r2SCAN meta-GGA gives Fe_Al at the (0001) I2 stacking fault in aluminum nitride AlN [No. 186] (charge state 0) (remark: not checked against measurements) a ΔE_seg (site adjacent to the fault plane, nearest position, negative = segregation favored) of -0.104 eV and a Δγ per 1% of sites (dilute random solution estimate) of -2.6 mJ/m².
PBEsol on r²SCAN geometries gives Sc on Ga's site at the intrinsic stacking fault on (111) in GaN [F-43m] (charge 0) (remark: not checked against measurements) a ΔE_seg (site adjacent to the fault plane, nearest position, negative = segregation favored) of -0.089 eV.